DFT results

When rhombohedral NiO3Te (R-3, no. 148) is calculated with r²SCAN+rVV10, the shear modulus is 28 GPa and the Young's modulus is 69 GPa.
When monoclinic NbO5V (Cm, no. 8) is calculated with r2SCAN, the shear modulus is 45 GPa and the Young's modulus is 120 GPa.
When cubic Hf3Ni8Zn5 (Pm-3m, no. 221) is calculated with PBEsol, the shear modulus is 44 GPa and the Young's modulus is 121 GPa.
When orthorhombic AlFeSi2 (Cmcm, no. 63) is calculated with r2SCAN, the shear modulus is 99 GPa and the Young's modulus is 247 GPa.
We ran r2SCAN on monoclinic H2Hf2MnV3 (C2/m, no. 12) and found that its shear modulus is 75 GPa and its Young's modulus is 189 GPa.
We ran r2SCAN on tetragonal MoRu40Si39 (I4/m, no. 87) and found that its shear modulus is 117 GPa and its Young's modulus is 308 GPa.
We ran r2SCAN on orthorhombic Mg2O4Si (Cmmm, no. 65) and found that its shear modulus is 112 GPa and its Young's modulus is 270 GPa. As measured, Mg2O4Si (forsterite, Pnma) has a Young's modulus of 201.39 GPa. As measured, Mg2O4Si (olivine, Pnma) has a shear modulus of 81 GPa (298 K).
When K3Ta2TcO8F (P4/mmm) is calculated with r2SCAN, the shear modulus is 106 GPa and the Young's modulus is 261 GPa.
When NbRhGe (Pnma) is calculated with r2SCAN, the shear modulus is 99 GPa and the Young's modulus is 258 GPa.
When orthorhombic Co3Ga2Mn (Cmmm, no. 65) is calculated with r2SCAN, the shear modulus is 91 GPa and the Young's modulus is 231 GPa.
When hexagonal Be2C3W2 (P63/mmc, no. 194) is calculated with r2SCAN, the shear modulus is 284 GPa and the Young's modulus is 659 GPa.
When rhombohedral Co3HfMn3Ru (R-3m, no. 166) is calculated with r2SCAN, the shear modulus is 92 GPa and the Young's modulus is 235 GPa.
When tetragonal FeGe2Mg2Zn (P4/nmm, no. 129) is calculated with r2SCAN, the shear modulus is 40 GPa and the Young's modulus is 102 GPa.
We ran r2SCAN on tetragonal BeCr2 (I4/mcm, no. 140) and found that its shear modulus is 95 GPa and its Young's modulus is 209 GPa.
When orthorhombic Fe2GaIn3O9 (Cmcm, no. 63) is calculated with r²SCAN+U+rVV10, the shear modulus is 77 GPa and the Young's modulus is 205 GPa.
When trigonal In5Sb6 (P-3m1, no. 164) is calculated with r²SCAN+rVV10, the shear modulus is 15 GPa and the Young's modulus is 41 GPa.
When tetragonal C4Mn5V7 (P4/mmm, no. 123) is calculated with PBEsol, the shear modulus is 153 GPa and the Young's modulus is 386 GPa.
When A15 AlNb3 (Pm-3n, no. 223) is calculated with r2SCAN, the shear modulus is 32 GPa and the Young's modulus is 90 GPa.
When L11 PtCu (R-3m) is calculated with r2SCAN, the shear modulus is 82 GPa and the Young's modulus is 219 GPa.
When tetragonal Al15ScTi4 (I4/m, no. 87) is calculated with r2SCAN, the shear modulus is 91.5 GPa and the Young's modulus is 215 GPa.
We ran r2SCAN on PbScF7 (P-1) and found that its shear modulus is 26 GPa and its Young's modulus is 60 GPa.
We ran r²SCAN+rVV10 on tetragonal ordered Hg0.2Cd0.8S (I-4, no. 82) and found that its shear modulus is 15 GPa and its Young's modulus is 43 GPa.
When KFe5Ti5F36 (P2/m) is calculated with r²SCAN+U, the shear modulus is 24 GPa and the Young's modulus is 54 GPa.
When triclinic As2BaHg2O8 (P-1, no. 2) is calculated with r2SCAN, the shear modulus is 15 GPa and the Young's modulus is 42 GPa.